Computed values

[MACE-MPA-0 (machine-learned potential)] Pb6S2Te3Se in Cm: VRH shear modulus G = 19.42 GPa, aggregate Young's modulus Y (VRH) = 49.45 GPa, maximum zone-centre vibrational frequency of the computational cell = 211.3 cm⁻¹, Pb3STe2–Pb3SSe2 mixing energy (P-3m1 endmembers as reference) = 4.920 meV/atom, Poisson's ratio (Voigt–Reuss–Hill average) = 0.273, vL (polycrystal) = 2.845 km/s
[r2SCAN] InSc2N3 in C2/c, (010)-oriented surface, t_film = 9.6 Å: mean distance to the closest neighbouring atom = 2.158 Å, geometric slab thickness excluding atomic radii = 7.901 Å, shortest interatomic distance = 2.102 Å
[r2SCAN] Ga2MoNb2 in P4/mbm, neutral hydrogen interstitial (H_i), simulation box of 30 atoms: maximum atomic displacement in the host lattice = 0.061 Å
[PBEsol] SrRh4Ga6 in P-6m2, neutral Ga vacancy (4-fold site), 33-atom cell: density of states within about 0.4 eV of the Fermi energy = 0.459 states/eV per atom
[PET-OMat-S (machine-learned potential)] LaK3Br6 in R-3: formation energy from the elements = -2.01 eV atom⁻¹
[WC] Ti3Te in Pm-3n: density of states within about 0.4 eV of the Fermi energy = 1.385 states/eV per atom
[r2SCAN] WTiO5 in Cm, (010)-oriented surface, t_film = 5.7 Å: E_surf = 0.74 J m-2
[rev-vdW-DF2] BiBa4TeO in P2_1/m: density of states within about 0.4 eV of the Fermi energy = 0.697 states/eV per atom
[PBEsol] Ru3CoMn2Ca3P6 in F222: density of states within about 0.4 eV of the Fermi energy = 0.564 states/eV per atom, CaMnRuP2–CaCoRuP2 mixing energy (I-4m2 endmembers as reference) = -13.04 meV/atom
[HSE06] MoSi2-type AlAu2, lead at the aluminum position (Pb_Al), site fraction 1/9: density of states within about 0.4 eV of the Fermi energy = 0.234 states/eV per atom
[r2SCAN] Al5Ag in P3m1, cadmium at the aluminum position (Cd_Al) (site 6 of 10), site fraction 1/40: density of states within about 0.4 eV of the Fermi energy = 0.341 states/eV per atom
[HISS] Cu14ZnGe in Amm2, neutral Cu vacancy (site 4 of 7), 48-atom cell: density of states within about 0.4 eV of the Fermi energy = 0.217 states/eV per atom
[HSE06] CuAg8 in P-31m, (0001)-oriented surface, t_film = 13.9 Å: calculated E_gap = 0.00 eV
[OFR2] Mg2Co3CuO8 in R3m: calculated maximum bandgap in the neighbourhood of the Fermi energy = 0.522 eV, calculated highest occupied to lowest unoccupied eigenvalue gap = 0.000 eV
[r2SCAN+rVV10] ScLuO2 in R-3m, (11-20)-oriented surface, t_film = 6.9 Å: workfunction = 2.68 eV
[HSEsol] CuSbTe in Pnma, (001)-oriented surface, t_film = 9.0 Å (remark: doubtful: it includes the strain energy of another functional's geometry): E_surf = 0.93 J m-2
[PBEsol] CrK2FrO4 in I-42m, (100)-oriented surface, t_film = 12.7 Å: workfunction = 2.43 eV
[PBEsol+SOC] VNbO5 in Pnma, manganese at the vanadium position (Mn_V), site fraction 1/4: cell spin magnetic moment = 2.001 μB, largest local spin magnetic moment μ_spin = 1.404 μB, largest orbital moment magnitude on any atom = 0.044 μB
[PET-MAD-S 1.6 (machine-learned potential)] Li2BaMg2Si2 in R-3m, Ga substituting for Li, 1 in 14: substitution energy E_sub = 0.32 eV
[PBEsol] Zr3RhCo2Ga3 in P-62m, (10-10) surface, 18.0 Å film: density of states within about 0.2 eV of the Fermi energy = 0.725 states/eV per atom
[r2SCAN+D3(BJ)-ATM] Al3Pt4Ca2Si in P-4m2, tin at the aluminum position (Sn_Al) (5-fold site), site fraction 1/12: density of states within about 0.4 eV of the Fermi energy = 0.444 states/eV per atom
[PBEsol] Co3Rh2 in P-6m2, ruthenium at the rhodium position (Ru_Rh) (next to 6 Co and 6 Rh), x_Ru = 25%: cell parameter a = 2.588 Å, c-axis lattice parameter = 20.31 Å, mean dopant–neighbour distance over the 12 closest atoms = 2.551 Å, volume change per atom = -0.710 %
[SOGGA11] InZnRhSr in R3m, neutral indium-on-zinc antisite defect (In_Zn), simulation box of 32 atoms (remark: doubtful: the average over energy may be far from the value at the Fermi level itself, and can even change the other way): density of states within about 0.4 eV of the Fermi energy = 0.561 states/eV per atom
[r2SCAN] ZnCd3SeTe3 in Pmm2, antimony at the cadmium position (Sb_Cd) (next to 1 Se and 3 Te), site fraction 1/12: cell parameter a = 4.452 Å, b = 8.968 Å, c-axis lattice parameter = 6.474 Å, mean dopant–neighbour distance over the 4 closest atoms = 3.023 Å, volume change per atom = 1.450 %
[r2SCAN+rVV10] Ca5In in P4/mmm, Ag substituting for In, 1 in 4: substitution energy E_sub = 0.74 eV
[HSE06] Ga3InP3Sb in P3m1 (remark: doubtful: the gap is so narrow that the bands may be inverted): hole conductivity effective mass (directional harmonic mean) = 0.192 m0
[HSE06] Ga2PdRu in Fm-3m, gold at the ruthenium position (Au_Ru), site fraction 1/8: density of states within about 0.4 eV of the Fermi energy = 0.360 states/eV per atom
[TM] Ru8PtRh3 in C2, far pair (remark: doubtful: it includes the strain energy of another functional's geometry): defect–defect interaction energy (negative if attractive) = 0.106 eV
[HSE06] LaAuAl in Imm2 (remark: doubtful: it includes the strain energy of another functional's geometry): formation energy from the elements = -0.82 eV atom⁻¹
[r2SCAN-L] NbTi2ZrN4 in P4mm, hafnium at the titanium position (Hf_Ti) (site 1 of 2), site fraction 1/8: density of states within about 0.4 eV of the Fermi energy = 0.448 states/eV per atom
[PET-MAD-S 1.6 (machine-learned potential)] GeSi2 in P-3m1, antimony at the germanium position (Sb_Ge) (next to 4 Ge), site fraction 1/16: substitution energy E_sub = 0.81 eV
[PET-MAD-S 1.6 (machine-learned potential)] SnIn2Ag2 in P4/mbm, (101)-oriented surface, t_film = 6.1 Å: E_surf = 0.48 J m-2